{"compound": "CoPd", "space_group": "P3m1", "system": "+1.5% uniaxial strain along [1-100]", "method": "DFT (PBEsol)", "magnetic moment [μ_B/atom]": 1.07, "lab value": "unstrained CoPd (Fm-3m): saturation moment per atom = 1.16 μB (extrapolated to 0 K and infinite field, magnetic induction)"}
{"compound": "RhCo6Ni5", "space_group": "P3m1", "method": "DFT-LDA", "magnetic moment [μ_B/atom]": 1.14}